Sr2MnV2O9 (P21) | PBE+U | net magnetic moment μ: 0.2 μB per atom
Ni₃SeO₆ (R3) | PBE0 | net magnetic moment μ: 0.2 μB per atom
WV₃O₈ (Cmmm) | DFT (PBEsol) | net magnetic moment μ: 0.4 μB per atom
Mg₄VN₄ (P4̄3m), -2.4% biaxial strain in the (110) plane | optB88-vdW | net magnetic moment μ: 0.1 μB per atom
L12 PtFe₃ (Pm3̄m) | DFT (PBEsol) | net magnetic moment μ: 2.1 μB per atom [experiment: saturation moment per atom = 2.2 μB (Cu3Au (L1_2) type, ordered, extrapolated to 0 K, magnetization)]
FeMoPPb (Pm) | revPBE | net magnetic moment μ: 0.2 μB per atom
Mn₃CuZn₄ (Cmmm) | LAK | net magnetic moment μ: 1.3 μB per atom
LiFe6Ge4 (R-3m), -1.5% biaxial strain in the (0001) plane | DFT (PBEsol) | net magnetic moment μ: 0.8 μB per atom